Simulation summary

Task: estimate the HISS result for the (100) surface of K2CdSnS4 (C2) (7.1 Å film).
Answer: ionisation energy 6.61 eV